Calculated properties

Ir/Pt(111) (single adatom, B step, triangular microfacet) was studied in transition-state theory on RPBE with PBEsol's prefactor (remark: the same calculation in r2SCAN+rVV10 missed its lab check on barriers; functionals disagree on its spin), where its single-path rate of terrace migration by hopping at 25 °C equals 2.9e+07 s⁻¹, its single-path rate of terrace migration by hopping at 100 °C equals 2.8e+08 s⁻¹, its single-path rate of terrace migration by hopping at 250 °C equals 3.8e+09 s⁻¹ and its single-path rate of terrace migration by hopping at 400 °C equals 1.6e+10 s⁻¹. Within transition-state theory on RPBE with PBEsol's prefactor, a single Sb adatom at a close-packed step of V(110) (remark: the same calculation in r2SCAN+rVV10 missed its lab check on barriers; only a scale, as the barrier is under 3 kT) is found to have a single-path rate of terrace migration by hopping at 400 °C of 1e+11 s⁻¹. the Ag monomer at an A step (square microfacet) on Au(111) was studied in transition-state theory on RPBE with r²SCAN+rVV10's prefactor (remark: the same calculation in r2SCAN+rVV10 missed its lab check on barriers; only a scale, as the barrier is under 3 kT), where its single-path rate of terrace migration by hopping at 100 °C equals 8.1e+10 s⁻¹, its single-path rate of terrace migration by hopping at 250 °C equals 1.8e+11 s⁻¹ and its single-path rate of terrace migration by hopping at 400 °C equals 2.7e+11 s⁻¹. a single Nb adatom at a close-packed step of Ni(100) was studied in transition-state theory on RPBE (remark: the same calculation in r2SCAN+rVV10 missed its lab check on barriers; the adatom is metastable, as it's lower once it enters or rearranges the surface), where its single-path rate of terrace migration by hopping at 25 °C equals 0.00036 s⁻¹, its single-path rate of terrace migration by hopping at 100 °C equals 0.57 s⁻¹, its single-path rate of terrace migration by hopping at 250 °C equals 2500 s⁻¹ and its single-path rate of terrace migration by hopping at 400 °C equals 260000 s⁻¹.